{"compound": "orthorhombic AlCuSe2", "space_group": "Amm2, #38", "system": "nanosheet, number of layers: 1", "method": "GGA-PBE", "density of states within about 0.2 eV of the Fermi energy [states/eV per atom]": 0.200}
{"compound": "rock salt InN", "space_group": "Fm-3m, #225", "method": "GGA-PBE", "remark": "doubtful", "density of states within about 0.2 eV of the Fermi energy [states/eV per atom]": 0.016}
{"compound": "rhombohedral ReSTe", "space_group": "R3m, #160", "system": "nanosheet, 2 monolayers", "method": "rev-vdW-DF2", "density of states within about 0.2 eV of the Fermi energy [states/eV per atom]": 0.868}
{"compound": "orthorhombic Mo2W(0 1 0)", "space_group": "Fmmm, #69", "system": "6.7-Å-thick slab", "method": "GGA-PBEsol", "density of states within about 0.2 eV of the Fermi energy [states/eV per atom]": 0.902}
{"compound": "cubic Co3Mn(1 1 1)", "space_group": "Pm-3m, #221", "system": "3.9-Å-thick slab", "method": "GGA-PBEsol", "remark": "doubtful", "density of states within about 0.2 eV of the Fermi energy [states/eV per atom]": 2.202}
{"compound": "Al", "space_group": "Fm-3m", "system": "(001) surface, 8.0 Å film", "method": "GGA-PBE", "remark": "doubtful", "density of states within about 0.2 eV of the Fermi energy [states/eV per atom]": 0.487}
{"compound": "orthorhombic InSb(0 1 0)", "space_group": "Pmmn, #59", "system": "15.2-Å-thick slab", "method": "r2SCAN+D3(BJ)", "density of states within about 0.2 eV of the Fermi energy [states/eV per atom]": 0.514}
{"compound": "monoclinic Cu3Ni2(0 0 1)", "space_group": "C2/m, #12", "system": "5.3-Å-thick slab", "method": "GGA-PBEsol", "density of states within about 0.2 eV of the Fermi energy [states/eV per atom]": 1.072, "spin polarisation near the Fermi level [%]": -52.33, "maximum site-projected spin moment [μB]": 0.354}
{"compound": "anti-CdI2-type Ti2O", "space_group": "P-3m1, #164", "method": "PBEsol+U", "density of states within about 0.2 eV of the Fermi energy [states/eV per atom]": 0.369}
{"compound": "hcp Re(11-20)", "space_group": "P6_3/mmc, #194", "system": "9.7-Å-thick slab", "method": "rVV10", "density of states within about 0.2 eV of the Fermi energy [states/eV per atom]": 0.726}
{"compound": "δ′-NbN(10-10)", "system": "10.3-Å-thick slab", "method": "GGA-PBE", "density of states within about 0.2 eV of the Fermi energy [states/eV per atom]": 0.520}
{"compound": "orthorhombic Ti2CSi(1 0 0)", "space_group": "Pmn2_1, #31", "system": "8.9-Å-thick slab", "method": "r2SCAN+rVV10", "density of states within about 0.2 eV of the Fermi energy [states/eV per atom]": 0.399}